Computed values

ScCoSr₃O₆ (R3̄c, No. 167)
functional: r2SCAN+U
elastic constant (C11): 229 GPa
elastic constant (C12): 82.2 GPa
elastic constant (C13): 60.4 GPa
elastic constant (C33): 316 GPa
elastic constant (C44): 72.7 GPa
elastic constant (C14): 8.4 GPa